Computed values

Formula  Space group  System  Functional  Remark  Result
uranium bismuth nitride (U2BiN2)  No. 139  (101) surface plane, film thickness 11.0 Å  DFT-r2SCAN  -  net magnetic moment μ 0.65 Bohr magnetons per atom
CoAl3 intermetallic  No. 164  -  DFT-PBEsol  -  isotropic aggregate VP 6.385 km s⁻¹; shear sound speed (polycrystalline) 3.230 km s⁻¹; Debye characteristic temperature from elastic data 447.4 K
SrCa2Pt intermetallic  No. 62  neutral interstitial O (O(i)), 32-atom simulation cell  LAK  -  theoretical E_LUMO − E_HOMO 0.000 eV
Pd2CuSn intermetallic  No. 123  neutral Cu antisite on the Sn site (CuSn), 32-atom simulation cell  DFT-HSE06  doubtful: the average over energy may be far from the value at the Fermi level itself, and can even change the other way  density of states within about 0.4 eV of the Fermi energy 0.251 states/eV per atom
MgTiGa2  P4/mmm  neutral Ti-on-Ga antisite, 32-atom cell  rev-vdW-DF2  -  density of states within about 0.4 eV of the Fermi energy 0.505 states/eV per atom
ZrGaAl2 intermetallic  No. 139  neutral Al antisite on the Zr site (AlZr), 36-atom simulation cell  DFT-PBEsol  -  density of states within about 0.4 eV of the Fermi energy 0.322 states/eV per atom
Lu5Sc3C6  P1  -  DFT-r2SCAN  -  shear sound speed (polycrystalline) 2.421 km s⁻¹; Debye characteristic temperature from elastic data 327.4 K
Zr3S4Se2  No. 164  neutral Zr vacancy (VZr) (next to 6 S), 36-atom simulation cell  r²SCAN+D3(BJ)  doubtful: the moment doesn't fit the electron count, so bands are partly filled on this k-mesh  cell spin magnetic moment 2.998 μB; largest local spin magnetic moment μ_spin 0.442 μB
TaW3SSe7  No. 6  neutral interstitial Se (Se(i)), 24-atom simulation cell, with respect to the elemental phases  DFT-r2SCAN  doubtful: it includes the strain energy of another functional's geometry  ΔEf 3.16 eV
molybdenum aluminum antimonide (MoAlSb)  No. 107  -  DFT-r2SCAN  -  a-axis length 3.453 Å; cell length c 8.583 Å; crystal density 7.942 g/cm^3; mean NN distance 2.771 Å; minimum interatomic distance 2.760 Å
zirconium tungsten nitride (Zr3W3N4)  No. 5  (100) surface plane, film thickness 3.9 Å  DFT-r2SCAN  -  density of states within about 0.2 eV of the Fermi energy 0.540 states/eV per atom
TaWS2Te2  No. 187  Nb-on-Ta substitution (NbTa), 25% Nb-doped  r²SCAN+D3(BJ)  doubtful: the cells may differ in a second way, such as a distortion that only some of them made, so their differences needn't come from the stated change  density of states within about 0.4 eV of the Fermi energy 0.532 states/eV per atom
hafnium titanium niobium silicide (HfTiNbSi6)  No. 8  neutral Si vacancy (VSi) (next to 1 Nb, 5 Si and 4 Ti), 36-atom simulation cell, with respect to the elemental phases  SevenNet-0 (machine-learned potential)  -  ΔEf 0.84 eV
nickel platinum fluoride (Ni2PtF8)  -  (001)-oriented film, ≈8-Å-thick layer with the outermost F substituted by Cl, indices in the ordered crystal's lattice basis  DFT-PBEsol  -  valence band maximum below the vacuum level 6.54 eV
hexagonal Laves phase Be2W  -  neutral W vacancy (VW), 36-atom simulation cell  DFT-HSE06  -  density of states within about 0.4 eV of the Fermi energy 0.183 states/eV per atom
ZrS2I2  No. 2  two-dimensional structure, 3 monolayers  rVV10  -  valence band maximum below the vacuum level 5.98 eV
sodium strontium oxide (Na2SrO2)  No. 164  -  DFT-r2SCAN  -  a-axis length 3.752 Å; cell length c 6.166 Å
MgCdSSe  No. 6  As-on-S substitution (AsS) (next to 3 Cd and 1 Mg), 1 of 8 replaced  DFT-r2SCAN  -  theoretical largest Eg near the Fermi energy 1.877 eV; theoretical E_LUMO − E_HOMO 0.000 eV
(110)-oriented HfTi3C2N2 surface  No. 99  film thickness 8.7 Å  DFT-r2SCAN  -  density of states within about 0.2 eV of the Fermi energy 0.218 states/eV per atom
RbNbOBr4  C2  K substituting for Rb, 1 in 4  rVV10  -  theoretical largest Eg near the Fermi energy 1.680 eV; theoretical E_LUMO − E_HOMO 1.680 eV
Ag3CuIn8 intermetallic  No. 89  neutral Cu antisite on the Ag site (CuAg) (site 1 of 3), 24-atom simulation cell, with respect to the elemental phases  BEEF-vdW  doubtful: it includes the strain energy of another functional's geometry  ΔEf -0.21 eV
Cu9ZnGa2 intermetallic  No. 123  neutral Cu vacancy (VCu) (site 2 of 4), 48-atom simulation cell, with respect to the elemental phases  DFT-r2SCAN  -  ΔEf 0.79 eV
AuAg12Sn3  Amm2  -  DFT-PBEsol  -  density of states within about 0.4 eV of the Fermi energy 0.285 states/eV per atom
rubidium cadmium oxide (Rb2CdO2)  No. 60  -  SevenNet-0 (machine-learned potential)  -  average volume per atom 22.4 A^3/atom